Calculated properties

* rutile SnO2, Co_Sn: r2SCAN Bader charge of the Co atom (defect charge +1) 1.80 e, Bader charge of the Co atom (defect charge 0) 1.73 e
* wurtzite CdSe, Co_Cd: r2SCAN+rVV10 Bader charge of the Co atom (defect charge +1) 0.90 e, Bader charge of the Co atom (defect charge 0) 0.85 e
* zinc-blende GaAs (No. 216), Co_i: r2SCAN Bader charge of the Co atom (defect charge +1) 0.43 e
* CoCl2(10-14), top Co atom (originally bonded to 5 Cl) carrying 2 CO, 1.49 nm² cell: r2SCAN+rVV10 (remark: another spin state is close in energy) Bader charge of the Co atom 1.03 e, total Bader charge of the ligands 0.00 e, outward displacement of the Co atom 1.55 Å, length of the Co atom's shortest bond to the surface 2.24 Å, number of the Co atom's remaining bonds to the surface 3
* Co(0001) with one atom added on the surface, added Co atom (originally bonded to 3 Co) carrying 3 CO, surface unit cell of 1.31 nm²: r2SCAN+rVV10 (remark: a state may be metastable) Bader charge of the Co atom 0.70 e, total Bader charge of the ligands -2.06 e, outward displacement of the Co atom 0.33 Å, length of the Co atom's shortest bond to the surface 2.38 Å, number of the Co atom's remaining bonds to the surface 1
* wurtzite ZnO, Co_Zn: r2SCAN Bader charge of the Co atom (defect charge +1) 1.58 e, Bader charge of the Co atom (defect charge 0) 1.28 e
* 3C-SiC, Co_C: r2SCAN Bader charge of the Co atom (defect charge +2) -0.53 e, Bader charge of the Co atom (defect charge +1) -1.03 e
* Si2ON2 (No. 36), Co_i: r2SCAN (remark: this charge state isn't settled) Bader charge of the Co atom (defect charge -1) -0.42 e
* wurtzite InN (P63mc), Co on In's site: r2SCAN Bader charge of the Co atom (defect charge +2) 1.31 e, Bader charge of the Co atom (defect charge +1) 1.45 e